## ZrP2S7 (Fddd)
r2SCAN+rVV10 results
average Bader volume per Zr atom: 12.6 Å³
average Bader volume per P atom: 9.9 Å³
average Bader volume per S atom: 27.5 Å³

## BaCa2RuO5 (Immm)
r2SCAN results
average Bader volume per Ba atom: 23.1 Å³
average Bader volume per Ca atom: 11.8 Å³
average Bader volume per Ru atom: 10.2 Å³
average Bader volume per O atom: 13.6 Å³

## intermetallic AgGaAl (I4mm)
r2SCAN results
average Bader volume per Ag atom: 19.1 Å³
average Bader volume per Ga atom: 18.2 Å³
average Bader volume per Al atom: 13.2 Å³

## Sr3LaTa3O12 (R3m)
r2SCAN results
average Bader volume per Sr atom: 15.9 Å³
average Bader volume per La atom: 18.7 Å³
average Bader volume per Ta atom: 8.9 Å³
average Bader volume per O atom: 13.0 Å³

## lanthanum copper telluride La3Cu2Te7 (Ama2)
r2SCAN+rVV10 results
average Bader volume per La atom: 22.5 Å³
average Bader volume per Cu atom: 15.6 Å³
average Bader volume per Te atom: 38.7 Å³

## Ba3Si2P4 (C2/c)
r2SCAN+rVV10 results
average Bader volume per Ba atom: 27.2 Å³
average Bader volume per Si atom: 12.9 Å³
average Bader volume per P atom: 33.0 Å³

## lanthanum zinc silicide La3Zn2Si2 (C2/m)
r2SCAN results
average Bader volume per La atom: 24.4 Å³
average Bader volume per Zn atom: 21.6 Å³
average Bader volume per Si atom: 26.7 Å³

## intermetallic LaY4Al5 (P4/mmm)
r2SCAN results
average Bader volume per La atom: 25.1 Å³
average Bader volume per Y atom: 17.7 Å³
average Bader volume per Al atom: 29.2 Å³

## InSbS2 (R-3m)
r2SCAN+rVV10 results
average Bader volume per In atom: 14.4 Å³
average Bader volume per Sb atom: 32.5 Å³
average Bader volume per S atom: 25.7 Å³

## Sc3OsC3 (Cmcm)
r2SCAN results
average Bader volume per Sc atom: 10.0 Å³
average Bader volume per Os atom: 22.2 Å³
average Bader volume per C atom: 14.3 Å³

## yttrium nickel antimonide YNiSb (P63mc)
r2SCAN results
average Bader volume per Y atom: 15.4 Å³
average Bader volume per Ni atom: 17.1 Å³
average Bader volume per Sb atom: 28.8 Å³

## lead palladium protactinium sulfide PbPd2Pa2S6 (P-1)
r2SCAN results
average Bader volume per Pb atom: 24.1 Å³
average Bader volume per Pd atom: 20.2 Å³
average Bader volume per Pa atom: 18.9 Å³
average Bader volume per S atom: 27.2 Å³

## C14 Laves phase Fe2Nb (P63/mmc)
r2SCAN results
average Bader volume per Nb atom: 15.1 Å³
average Bader volume per Fe atom: 13.1 Å³

## potassium barium iron fluoride KBaFeF6 (P312)
r2SCAN+U results
average Bader volume per K atom: 18.7 Å³
average Bader volume per Ba atom: 27.3 Å³
average Bader volume per Fe atom: 7.3 Å³
average Bader volume per F atom: 17.1 Å³

## intermetallic V4MoAl (P4/mmm)
r2SCAN results
average Bader volume per V atom: 12.9 Å³
average Bader volume per Mo atom: 18.1 Å³
average Bader volume per Al atom: 15.8 Å³

## calcium oxide CaO (Cmcm)
r2SCAN results
average Bader volume per Ca atom: 12.3 Å³
average Bader volume per O atom: 17.5 Å³